First-principles data

* amorphous InGaZnO4 of low density (4.75 g/cm³), In atom (neighbours O at 2.03, 2.04, 2.11 and 2.12 Å; nearest metal Ga at 3.39 Å; 3.14 Å from the defect) at interstitial H (charge 0; as H on metal; nearest metals Zn at 1.8 Å, Zn at 1.8 Å, In at 2.7 Å, Ga at 2.9 Å and In at 3.1 Å): r²SCAN (remark: a learned potential made the glass; the structure isn't a minimum in HSE06; this method's Ga and In couplings were 30 to 70% too small in two measured radicals; the isotropic part lacks core polarization; this form is never the stable one in HSE06) A_iso(¹¹⁵In) -44.8 MHz, smallest-magnitude principal value of the ¹¹⁵In hyperfine tensor -44.3 MHz, intermediate-magnitude principal value of the ¹¹⁵In hyperfine tensor -44.6 MHz, principal ¹¹⁵In hyperfine coupling constant of greatest magnitude -45.4 MHz
* a-InGaO (In:Ga = 1:1), In atom (neighbours O at 2.05, 2.08, 2.14, 2.15 and 2.44 Å; nearest metal In at 3.19 Å; 3.5 Å from the defect) at an O vacancy (charge +1; the missing O was bonded to 1 In and 2 Ga; nearest metals Ga at 1.7 Å, Ga at 2.0 Å, In at 2.3 Å, In at 3.5 Å and In at 3.5 Å): HSE06 on r2SCAN geometries (remark: not checked against measurements; a learned potential made the glass; this method's Ga and In couplings were 30 to 70% too small in two measured radicals; the isotropic part lacks core polarization; this form is never the stable one in HSE06) A_iso(¹¹⁵In) 65.8 MHz, smallest-magnitude principal value of the ¹¹⁵In hyperfine tensor 63.7 MHz, intermediate-magnitude principal value of the ¹¹⁵In hyperfine tensor 64.1 MHz, principal ¹¹⁵In hyperfine coupling constant of greatest magnitude 69.6 MHz
* a-InZnO (In:Zn = 2:1), In atom (neighbours O at 2.06, 2.08, 2.10, 2.19 and 2.23 Å; nearest metal Zn at 3.20 Å; 4.65 Å from the defect) at an O vacancy (charge +1; the missing O was bonded to 1 In and 3 Zn; nearest metals Zn at 1.9 Å, Zn at 2.4 Å, In at 2.4 Å, Zn at 2.5 Å and In at 3.3 Å): r²SCAN (remark: not checked against measurements; a learned potential made the glass; this method's Ga and In couplings were 30 to 70% too small in two measured radicals; the isotropic part lacks core polarization; this form is never the stable one in HSE06) A_iso(¹¹⁵In) -34.3 MHz, smallest-magnitude principal value of the ¹¹⁵In hyperfine tensor -33.9 MHz, intermediate-magnitude principal value of the ¹¹⁵In hyperfine tensor -34.3 MHz, principal ¹¹⁵In hyperfine coupling constant of greatest magnitude -34.7 MHz
* amorphous mixed oxide of indium, gallium and zinc in the atomic proportions 1:4:1, In atom (neighbours O at 2.03, 2.12, 2.24 and 2.25 Å; nearest metal Ga at 3.11 Å; 1.9 Å from the defect) at an O vacancy (charge +1; the missing O was bonded to 1 In and 1 Ga; nearest metals Ga at 1.9 Å, In at 1.9 Å, Ga at 2.7 Å, Zn at 3.0 Å and Ga at 3.6 Å): LAK on r2SCAN geometries (remark: not checked against measurements; a learned potential made the glass; the isotropic part lacks core polarization; this form is never the stable one in HSE06) A_iso(¹¹⁵In) 1572 MHz, smallest-magnitude principal value of the ¹¹⁵In hyperfine tensor 1510 MHz, intermediate-magnitude principal value of the ¹¹⁵In hyperfine tensor 1511 MHz, principal ¹¹⁵In hyperfine coupling constant of greatest magnitude 1697 MHz